First-principles data

formula; system; method; result
the reactant complex of the gas-phase ligand exchange InCl3 + Zn(C2H5)2 → In(C2H5)Cl2 + Zn(C2H5)Cl; singlet; ωB97X-D3(BJ); "distance between the In and Cl atoms whose bond is broken in the reaction 2.31 Å; bond order (Mayer) of the In–Cl bond broken on going from reactants to products 0.96; distance between the Zn and C atoms whose bond is broken in the reaction 1.98 Å; bond order (Mayer) of the Zn–C bond broken on going from reactants to products 0.92; separation of the indium and carbon atoms between which the reaction forms a bond 3.29 Å; MBO of the In–C bond that forms in the reaction 0.00"
transition state of the gas-phase ligand metathesis of InCl3 with SiH2Cl2 yielding InHCl2 and SiHCl3; singlet-state reaction; ωB97X-D3(BJ); "In···Cl separation in the bond undergoing cleavage 2.45 Å; In-Cl Mayer bond order (breaking bond) 0.54; Si···H separation in the bond undergoing cleavage 1.63 Å; Si-H Mayer bond order (breaking bond) 0.55; In···H separation in the nascent bond 1.86 Å; Mayer bond index for the forming In-H bond 0.38"